Computed values

| Formula | Symmetry | Theory | Remark | Result |
|---|---|---|---|---|
| Ag1 I4 Li3 | Amm2 | PBEsol | without LO-TO splitting | top zone-centre optical mode 328 1/cm |
| dry ice (CO2) | - | HSE06+D3 | - | theoretical minimum direct energy gap 8.562 eV |
| C2 O4 Pt1 | P2_1/c | r2SCAN | doubtful | effective mass of electrons 1.96 mₑ |
| C1 Fe6 N2 | P-31m | SevenNet-0 (machine-learned potential) | - | elastic modulus C44 84.39 GPa; ν_H 0.370; longitudinal wave velocity of the polycrystalline aggregate 6.458 km/s; S-wave velocity of the polycrystalline material 2.936 km/s; θ_D^el 467.4 K |